Simulation summary

bare (110)-oriented RuAl surface, ordered monolayer of the thiol C8H18S (R-SH → RS* + ½ H2, R = octyl), 5.32 × 10¹⁴ molecules/cm², 2 per cell / optB88-vdW on rev-vdW-DF2 geometries (remark: not checked against measurements; r2SCAN+rVV10's magnetism here may be an artefact) / average reaction energy per adsorbate (uncoated surface and gas as reference, negative = favourable) -2.77 eV
MgO(100) (clean surface), N atom (bonded to 2 C and Si, and to Mg of the surface; one of 2 alike) of intact adsorbed SiH2(NEt2)2, coverage 0.57 × 10¹⁴ cm⁻² / r²SCAN ΔSCF on r²SCAN+rVV10 geometries (remark: its lab check passed, but had no case like this) / N 1s core-level binding energy (CLBE, from the surface's pre-adsorption vacuum level, aligned to one measured peak) 402.68 eV
monoclinic zirconia, oxygen–titanium defect pair (O(i)–Ti(Zr)), charge -1, spin 1/2, about C1 symmetry, nucleus: Zr with 8 O at 2.07 to 2.35 Å, 2.13 Å from the atom with the most spin / PBEsol on HSE06 geometries (remark: this charge is never the stable one; the isotropic part lacks core polarization) / ⁹¹Zr anisotropic hyperfine coupling constant b (A∥ = a + 2b) 0.33 MHz
gaseous VO2Br, name: bromodioxovanadium / G0W0@ωB97X-D3(BJ)//ωB97X-D3(BJ) (remark: not checked against measurements) / ionisation energy of occupied level 7, counted from the highest, degenerate levels grouped 14.1 eV / ionisation energy of occupied level 8, counted from the highest, degenerate levels grouped 14.5 eV / ionisation energy of occupied level 9, counted from the highest, degenerate levels grouped 14.9 eV / ionisation energy of occupied level 10, counted from the highest, degenerate levels grouped 24.2 eV / ionisation energy of occupied level 11, counted from the highest, degenerate levels grouped 28.9 eV